r2SCAN meta-GGA run on Mg2Pt5Au (space group Pbam), neutral Pt vacancy (site 2 of 3), 32-atom cell, from the pure elements finished: formation energy = 1.5 eV
DFT (PBEsol) run on monoclinic PdNi₄ (space group C2/m), (001) facet, slab thickness = 10.6 Å finished: total magnetic moment per atom = 0.6 μB/atom
HSE06 hybrid DFT run on TaPt, (110) film, about 9 Å thick ({11-22} on the underlying hexagonal axes), with Cu for the outermost Pt finished: WF = 4.3 eV
SCAN0 run on triclinic selenium monosulfide (SeS) (space group P1) finished: calculated largest energy gap near the Fermi level = 2.740 eV, calculated E_LUMO − E_HOMO = 2.740 eV
DFT (PBEsol) run on tetragonal Y₄ScAs₅ (space group I4/m), (100) facet, slab thickness = 9.0 Å finished: mean density of states in a window of roughly ±0.2 eV centred on E_F = 0.078 states/eV per atom
HISS run on α2-trititanium aluminide finished: calculated E_LUMO − E_HOMO = 0.000 eV
HSE06 hybrid DFT run on Tl2SeI4 (space group I4/mmm), (101) surface, 17.6 Å film finished: average nearest-neighbor distance ⟨d_NN⟩ = 3.017 Å, film thickness (nucleus to nucleus) = 15.21 Å, shortest interatomic distance = 2.735 Å
PET-OMAD-S (machine-learned potential) run on SiSn (space group Imm2), neutral Si vacancy (site 1 of 5), 30-atom cell, Sn-rich finished: formation energy = 1.7 eV
r2SCAN meta-GGA run on triclinic HgCoC₄N₄Se₄ (space group P1), S dopant on a N site, 1 in every 8 substituted finished: unit cell dimension a = 4.921 Å, cell length b = 8.550 Å, cell parameter along the c axis = 8.342 Å, mean distance between the dopant and the closest atom = 1.571 Å, change in average atomic volume = 3.880 %
PET-MAD-S 1.6 (machine-learned potential) run on orthorhombic TiNb₂Mo₃ (space group Cmm2), (010) facet, slab thickness = 4.5 Å finished: surface formation energy = 2.5 J m-2
rVV10 run on rhombohedral CoI₃ (space group R-3), sheet, 1L finished: electron affinity = 4.7 eV
DFT (PBEsol) run on trigonal Sc₂HfIr₂ (space group P-3m1), (11-20) facet, slab thickness = 8.9 Å finished: WF = 3.8 eV